Simulation summary

r2SCAN+rVV10 predicts that a C atom (in C2H4; bonded to 2 H and C, and to O of the surface) of reacted C2H4 (inserted into a surface Si-O bond) on dried amorphous SiO2, with strained, exposed Si and 1.4 free OH per nm² (coverage 0.69 per nm²) (remark: one small patch, and a learned potential made the glass; the surface is metastable, as it has a lower form; other products may be lower) has a bonded C–H distance of 1.09 angstrom, a C–C bond length of 1.52 angstrom, an adsorbate–surface C–O bond length of 1.44 angstrom and a vertical offset Δz from the highest non-H atom of the pre-adsorption surface of -0.6 angstrom.
r2SCAN on r2SCAN+rVV10 geometries gives a C atom (in C2H5Zn; bonded to 3 H and C) of the adsorbed product of the step O-H* + ZnEt2 → O-ZnEt* + C2H6 on hydroxyl-covered wurtzite-type ZnO(0001) bearing 5.6 bridge-bonded OH groups per square nanometer (θ = 0.92 nm⁻²) (remark: the slab has an unscreened polarization field; the product may have lower forms) a C Bader charge (ground state) of 0.05 e, a C Bader charge (core-hole state, incl. hole charge) of -1.06 e and a number of electrons gained by the adsorbate on core-hole formation from Bader analysis, which overestimates the charge transfer of 0.15.